First-principles data

According to r²SCAN, triclinic zinc monoarsenide [P1̄, No. 2] has an absorptance averaged over the solar spectrum in the opaque limit of 61 %, a daylight transmittance of a 10 nm film of 29 %, an energy width ΔE of the hyperbolic window of 0.00 eV and an avg. Im ε_inter for λ from 800 to 2500 nm of 6.7.